Calculated properties

With r2SCAN+rVV10 and r2SCAN, we obtain for Ag2MgGeSe4 (I-4) a frequency ω of the strongest infrared-active mode of 287 cm⁻¹, an absolute infrared intensity of the most intense band of 449 km/mol, an infrared intensity sum of 1397 km/mol and a largest ωLO among the polar modes of 306 cm⁻¹. With PBEsol+U, we obtain for BaNi2(PO4)2 (R-3) a frequency ω of the strongest infrared-active mode of 921 cm⁻¹, an absolute infrared intensity of the most intense band of 3947 km/mol, an infrared intensity sum of 8350 km/mol and a largest ωLO among the polar modes of 1136 cm⁻¹. With r2SCAN+rVV10 and r2SCAN, we obtain for PbVO3Cl (Pnma) a frequency ω of the strongest infrared-active mode of 313 cm⁻¹, an absolute infrared intensity of the most intense band of 2039 km/mol, an infrared intensity sum of 5483 km/mol and a largest ωLO among the polar modes of 1012 cm⁻¹. Calculations on orthorhombic Sn(AsO4)F (No. 62) with r2SCAN yield a frequency ω of the strongest infrared-active mode of 877 cm⁻¹, an absolute infrared intensity of the most intense band of 1115 km/mol, an infrared intensity sum of 3966 km/mol and a largest ωLO among the polar modes of 984 cm⁻¹. Calculations on Ca3Al2P4 (Pnnm) with r2SCAN yield a frequency ω of the strongest infrared-active mode of 324 cm⁻¹, an absolute infrared intensity of the most intense band of 1512 km/mol, an infrared intensity sum of 5475 km/mol and a largest ωLO among the polar modes of 447 cm⁻¹. Calculations on Y2O2Se (P-3m1) with r2SCAN yield a frequency ω of the strongest infrared-active mode of 353 cm⁻¹, an absolute infrared intensity of the most intense band of 2147 km/mol, an infrared intensity sum of 3805 km/mol and a largest ωLO among the polar modes of 571 cm⁻¹. Calculations on BaMnO3 (P63cm) with r2SCAN+U and HSE06 yield a frequency ω of the strongest infrared-active mode of 386 cm⁻¹, an absolute infrared intensity of the most intense band of 1733 km/mol, an infrared intensity sum of 3762 km/mol and a largest ωLO among the polar modes of 689 cm⁻¹. With r2SCAN+rVV10 and HSE06, we obtain for monoclinic CuAuF5 (No. 15) a frequency ω of the strongest infrared-active mode of 577 cm⁻¹, an absolute infrared intensity of the most intense band of 333 km/mol, an infrared intensity sum of 1282 km/mol and a largest ωLO among the polar modes of 641 cm⁻¹.